Calculated properties

r2SCAN gives Ti₈C₃N₂ (#12) a density ρ of 4.74 g/cc, an E_hull (compound itself excluded from the hull) of 17 meV atom⁻¹, a crystal binding energy relative to isolated atoms of 6.55 eV atom⁻¹ and a DOS at EF of 0.44 per eV per atom.
Boltzmann equation in the hybrid HSE06 gives Sc₆IrO₁₂ (#148) (temperature: 300) (remark: without scattering by spins) a mean phonon thermal conductivity at room temperature from Boltzmann transport with the HSE06 hybrid functional of 6.48 W/(m K), a smallest principal value of the HSE06 BTE lattice thermal conductivity tensor at room temperature of 5.98 W/(m K) and a max/min LTC anisotropy at room temperature (DFT-HSE06 + BTE) of 1.25.
r2SCAN gives Mg₂CoZn₃ (#166) a highest magnetic moment on any atom of 1.40 Bohr magnetons, a saturation magnetisation μ_0M_s of 0.00 T, an absolute DOS spin polarization at EF of 0.00 % and an energy change from FM to the most stable non-FM ordering of -8 meV per magnetic atom.
Boltzmann equation in r2SCAN+rVV10 predicts that La₅AuTe₄ (#87) has a relative coherence contribution to the lattice thermal conductivity at room temperature (BTE, r2SCAN) of 1.80 % and a r2SCAN Boltzmann-equation mean phonon linewidth relative to frequency at room temperature of 0.66 %.
r2SCAN gives Sc₂Pt₄GaGe (#123) a density ρ of 13.13 g/cc, an E_hull (compound itself excluded from the hull) of 134 meV atom⁻¹, a crystal binding energy relative to isolated atoms of 5.64 eV atom⁻¹ and a DOS at EF of 0.41 per eV per atom.
a calculation of effective masses (r2SCAN on HSE06's structure, without spin-orbit coupling) predicts that Sr₃P₂O₂S₆ (#164) has a splitting between the top two valence bands at the VBM of 0.41 eV.
r2SCAN gives In₂Ta₃S₆ (#155) a B0 of 34 GPa.
PBEsol predicts that A15 Ta₃Sn has a logarithmically averaged phonon energy ħω_log including SOC of 10.5 meV, a clean-limit London penetration depth with spin-orbit coupling of 98 nm, a superconducting coherence length in the clean limit, including spin-orbit coupling of 3.0 nm, a superconducting gap anisotropy on the Fermi surface including spin-orbit coupling of 21 % and a λep⟨(ħω)²⟩ including spin–orbit effects of 394 meV².